{"compound": "C", "space_group": "R-3m", "system": "-1% uniaxial strain along [0001]", "method": "vdW-DF3-opt1", "strain-induced change in total energy [meV per atom]": 0.283, "uniaxial stress (+ tensile, − compressive) [GPa]": -0.440}
{"compound": "MgSrSi", "space_group": "Pnma", "system": "+2% uniaxial strain parallel to [100]", "method": "DFT (PBEsol)", "strain-induced change in total energy [meV per atom]": 2.729, "uniaxial stress (+ tensile, − compressive) [GPa]": 1.779}
{"compound": "BaSrTi2O6 (BST50)", "space_group": "P4mm", "system": "biaxially strained by +0.8% in the (001) plane", "method": "DFT (PBEsol)", "strain-induced change in total energy [meV per atom]": 1.451, "average of the two in-plane principal stresses (tension taken as positive) [GPa]": 2.588}
{"compound": "MgLaNi4", "space_group": "F-43m", "system": "-1.5% biaxial strain in the (001) plane", "method": "PET-OMAD-S (machine-learned potential)", "strain-induced change in total energy [meV per atom]": 3.179, "average of the two in-plane principal stresses (tension taken as positive) [GPa]": -2.405}
{"compound": "Co5Ir2Pt3", "space_group": "P3m1", "system": "(0001)-plane biaxial strain: +2.25%, cell clamped out of plane", "method": "PET-OMat-S (machine-learned potential)", "strain-induced change in total energy [meV per atom]": 22.27, "average of the two in-plane principal stresses (tension taken as positive) [GPa]": 11.09}
{"compound": "beta-Cr2N", "space_group": "P-31m", "system": "-0.8% uniaxial strain along [0001]", "method": "CHGNet 0.3.0 (machine-learned potential)", "strain-induced change in total energy [meV per atom]": 0.175, "uniaxial stress (+ tensile, − compressive) [GPa]": -0.682}
{"compound": "Ni4Ti3Ge4", "space_group": "Immm", "system": "biaxially strained by -0.5% in the (001) plane", "method": "PET-OMat-S (machine-learned potential)", "strain-induced change in total energy [meV per atom]": 0.640, "average of the two in-plane principal stresses (tension taken as positive) [GPa]": -1.447}
{"compound": "delafossite CuLaO2", "system": "biaxially strained by +1.6% in the (10-10) plane", "method": "DFT (r2SCAN)", "strain-induced change in total energy [meV per atom]": 5.411, "average of the two in-plane principal stresses (tension taken as positive) [GPa]": 2.946}
{"compound": "Hf5ZrSe8", "space_group": "P1", "system": "+1% uniaxial strain along [001]", "method": "PET-MAD-S 1.6 (machine-learned potential)", "strain-induced change in total energy [meV per atom]": 0.907, "uniaxial stress (+ tensile, − compressive) [GPa]": 1.278}
{"compound": "CdZnMg4O6", "space_group": "C2", "system": "-1% uniaxial strain parallel to [010]", "method": "PET-MAD-S 1.6 (machine-learned potential)", "strain-induced change in total energy [meV per atom]": 0.740, "uniaxial stress (+ tensile, − compressive) [GPa]": -2.462}
{"compound": "YRhH6", "space_group": "R-3m", "system": "-3% uniaxial strain along [0001], other dimensions held", "method": "DFT (PBEsol)", "strain-induced change in total energy [meV per atom]": 2.971, "uniaxial stress (+ tensile, − compressive) [GPa]": -4.098}
{"compound": "Al2NbV3N2", "space_group": "P3m1", "system": "biaxially strained by -3% in the (11-20) plane", "method": "PET-OMat-S (machine-learned potential)", "strain-induced change in total energy [meV per atom]": 25.59, "average of the two in-plane principal stresses (tension taken as positive) [GPa]": -11.01}